We ran r2SCAN meta-GGA on Ta in Im-3m (in compression along [111], other stresses relaxed) and found that its elastic strain energy per atom under a compressive strain of 0.8% is 0.7 meV per atom, its elastic strain energy per atom under a compressive strain of 2% is 4.4 meV per atom, its elastic strain energy per atom under a compressive strain of 4% is 17.5 meV per atom, its elastic strain energy per atom under a compressive strain of 6% is 37.4 meV per atom and its elastic strain energy per atom under a compressive strain of 8% is 67.5 meV per atom. When CoSi2 in Fm-3m (fluorite-type structure, in uniaxial strain normal to (110), lateral lattice held) is calculated with r2SCAN meta-GGA (remark: past the first instability in r2SCAN), the E_strain at tensile strain ε = 15% is 217.3 meV per atom, the E_strain at tensile strain ε = 18% is 290.4 meV per atom, the E_strain at tensile strain ε = 21% is 366.3 meV per atom, the E_strain at tensile strain ε = 24% is 443.3 meV per atom, the E_strain at tensile strain ε = 27% is 520.0 meV per atom and the E_strain at tensile strain ε = 30% is 595.4 meV per atom. We ran r2SCAN meta-GGA on Si in Fd-3m (fully relaxed (111)[-1-12] shear deformation) (remark: past the first instability in r2SCAN) and found that its energy increase ΔE relative to the unsheared crystal at 24.5% shear strain is 243.5 meV per atom, its energy increase ΔE relative to the unsheared crystal at 26.2% shear strain is 274.3 meV per atom and its energy increase ΔE relative to the unsheared crystal at 28% shear strain is 303.8 meV per atom. We ran r2SCAN meta-GGA on Si3N4 in P63/m (β-Si3N4 type, under purely uniaxial compressive stress along [10-10]) and found that its elastic strain energy per atom under a compressive strain of 0.8% is 0.7 meV per atom, its elastic strain energy per atom under a compressive strain of 2% is 4.5 meV per atom, its elastic strain energy per atom under a compressive strain of 4% is 17.6 meV per atom, its elastic strain energy per atom under a compressive strain of 6% is 39.0 meV per atom, its elastic strain energy per atom under a compressive strain of 8% is 68.1 meV per atom and its elastic strain energy per atom under a compressive strain of 10% is 104.2 meV per atom.